DFT (PBEsol) run on TbHO2 (P21/m, monoclinic), (0 1 0) slab, slab thickness = 3.6 Å finished: electron affinity = 2.34 eV
DFT (PBEsol) run on Nb2BAs (P63/mmc), (11-20) surface, 5.0 Å film finished: work function = 4.17 eV